* amorphous Ga-Zn oxide (Ga:Zn = 5:1), hydroxyl's O at interstitial H (charge +1): HSE06 ΔSCF on r²SCAN geometries (remark: a learned potential made the glass; some sites include a lasting rearrangement of the glass) scatter (1σ) of the core-level O 1s binding-energy shift (over 33 sites) 0.44 eV
* amorphous InGaZnO₄ quenched at 3 K/ps, O atom (of those within 4 Å) whose 1s level changes most at an O vacancy holding one H (charge -1; with two electrons trapped on metals): r²SCAN ΔSCF (remark: not checked against measurements; a learned potential made the glass; some sites may ionize in a larger cell; some sites include a lasting rearrangement of the glass; most sites are probably less stable than at charge +1) scatter (1σ) of the core-level O 1s binding-energy shift (over 29 sites) 0.37 eV